First-principles data

Task: estimate the DFT-HSE06 result for the vacancy-tin pair (VSi–SnGe) in zincblende Si0.5Ge0.5 (an ordered alloy, charge -1, spin 1/2, about Cs symmetry, nucleus: Ge with 3 Si at 2.40 to 2.46 Å and 1 Sn at 2.94 Å, 3.75 Å from the atom with the most spin) (remark: sensitive to the k-mesh; rough, as it's sensitive to the k-mesh; the isotropic part lacks core polarization).
Answer: germanium-73 hyperfine tensor eigenvalue closest to zero 34.1 MHz, intermediate-magnitude principal value of the ⁷³Ge hyperfine tensor 34.7 MHz and principal ⁷³Ge HFCC of greatest magnitude 39.6 MHz

Task: estimate the DFT-HSE06 result for the hydrogen-silicon pair (H_i–Si_Ge) in diamond-cubic Ge (at the measured lattice, charge 0, spin 1/2, about C3v symmetry, nucleus: Ge with 4 Ge at 2.44 to 2.45 Å, 5.91 Å from the atom with the most spin, mean of 3 alike) (remark: this charge is never the stable one; probably depends on the cell's size; the isotropic part lacks core polarization).
Answer: germanium-73 hyperfine tensor eigenvalue closest to zero -19.9 MHz, intermediate-magnitude principal value of the ⁷³Ge hyperfine tensor -20.1 MHz and principal ⁷³Ge HFCC of greatest magnitude -21.8 MHz

Task: estimate the DFT-HSE06 result for the germanium-fluorine pair (GeAl–FO) in α-Al2O3 (charge +1, spin 1/2, about C1 symmetry, nucleus: Ge with 5 O at 1.88 to 2.13 Å, part of the defect and with the most spin) (remark: this charge is never the stable one; the isotropic part lacks core polarization).
Answer: germanium-73 hyperfine tensor eigenvalue closest to zero -1249 MHz, intermediate-magnitude principal value of the ⁷³Ge hyperfine tensor -1249 MHz and principal ⁷³Ge HFCC of greatest magnitude -1286 MHz